Simulation summary

DFT-PBEsol predicts that orthorhombic Hf3Ni6Zn2Ga [Immm] has a formation energy of -0.48 eV per atom.
hybrid DFT (HSE06) predicts that ZnYSn2 [P4/mmm] has a formation energy of -0.45 eV per atom.
hybrid DFT (HSE06) gives monoclinic Rb2AuAgSe2 [C2/m] (remark: doubtful: it includes the strain energy of another functional's geometry) a formation energy of -0.80 eV per atom.
DFT (r2SCAN) predicts that tetragonal CdHgZn2S4 [P-42m] has a formation energy of -0.74 eV per atom.
SevenNet-l3i5 (machine-learned potential) gives orthorhombic Rh2AuZn3 [Cmmm] a formation energy of -0.38 eV per atom.
r²SCAN+rVV10 gives trigonal Ti4S5Te3 [P3m1] a formation energy of -1.28 eV per atom.
DFT-PBEsol predicts that Fe2Co3Pt [P4mm] (remark: doubtful: it relaxed to a cell whose proportions differ from the given one's by over 8%) has a formation energy of 0.01 eV per atom.
mBEEF gives vacancy-ordered double perovskite cesium hexachlorotellurate(IV) [Fm-3m] a formation energy of -1.56 eV per atom.
WC gives tetragonal calcium wolframate [I41/a] a formation energy of -2.79 eV per atom. In the lab, it shows a formation enthalpy of -392.5 kcal/mol (298 K).
DFT (r2SCAN) predicts that hexagonal Sc2GeO [P63/mmc] has a formation energy of -1.90 eV per atom.
hybrid DFT (HSE06) predicts that Pt2AgCu5 [I4/mmm] has a formation energy of -0.12 eV per atom.
AM05 gives tetragonal Pd7Pb [I4/mmm] a formation energy of -0.14 eV per atom.
RPA@r²SCAN gives rhombohedral HfTeCl2 [R3m] a formation energy of -1.05 eV per atom.
DFT (LDA) gives trigonal HfZr4MoN6 [P3m1] a formation energy of -1.85 eV per atom.
hybrid DFT (HSE06) gives rhombohedral CoNbO3 [R-3] a formation energy of -2.13 eV per atom.
r²SCAN+rVV10 predicts that rhombohedral Ti2InS [R3m] has a formation energy of -0.92 eV per atom.
BEEF-vdW predicts that rhombohedral LiSc2BiO6 [R3] has a formation energy of -2.41 eV per atom.
vdW-DF2 predicts that MgSr2Zn [P4/mmm] has a formation energy of -0.24 eV per atom.
rSCAN predicts that orthorhombic ScAlGa [Cmcm] has a formation energy of -0.57 eV per atom.
DFT (LDA) gives monoclinic BaGaTaO5 [C2/c] (remark: doubtful: it includes the strain energy of another functional's geometry) a formation energy of -3.03 eV per atom.
PBEsol+D3(BJ) gives monoclinic MgHgS2 [Cm] (remark: doubtful: it includes the strain energy of another functional's geometry) a formation energy of -0.87 eV per atom.
hybrid DFT (HSE06) gives hexagonal Au5Al [P-62m] (remark: doubtful: it includes the strain energy of another functional's geometry) a formation energy of -0.15 eV per atom.
hybrid DFT (HSE06) predicts that trigonal strontium zincate [P3121] has a formation energy of -2.14 eV per atom.
DFT-PBEsol predicts that tetragonal MgHfZrAg [P4mm] has a formation energy of -0.12 eV per atom.
hybrid DFT (HSE06) predicts that hexagonal SrHgSi [P63/mmc] has a formation energy of -0.44 eV per atom.
PET-OMat-S (machine-learned potential) gives tetragonal Ti3Mo2Ni [P4/mmm] a formation energy of -0.19 eV per atom.
DFT (LDA) gives orthorhombic Bi4O4TeS [Cmmm] a formation energy of -1.17 eV per atom.
BEEF-vdW gives La10CuAu [I4/mmm] a formation energy of -0.15 eV per atom.
PET-OMAD-S (machine-learned potential) predicts that orthorhombic GaAl2SbAs2 [Imm2] has a formation energy of -0.29 eV per atom.
DFT-PBEsol gives monoclinic PdPt3S4 [C2/m] a formation energy of -0.18 eV per atom.
DFT (r2SCAN) predicts that BeCdHg3Te5 [P1] has a formation energy of -0.31 eV per atom.
DFT-PBEsol gives trigonal InGaPAs [P3m1] a formation energy of -0.25 eV per atom.